DFT results

tetragonal Zr₂Si [I4/mcm], Zn-on-Zr substitution, substituted fraction x = 1/16 / DFT-HSE06 / electronic density of states near the Fermi level (within about 0.4 eV): 0.475 states/eV per atom
trigonal Mo₂V₂S₇Se [P3m1], neutral S vacancy (site 6 of 7), 36 atoms/cell / HSE06+D3(BJ) / electronic density of states near the Fermi level (within about 0.4 eV): 0.045 states/eV per atom / spin polarization near the Fermi level: 19.02 % / M_tot per cell: 6.032 Bohr magnetons / maximum atom-resolved spin moment: 1.103 Bohr magnetons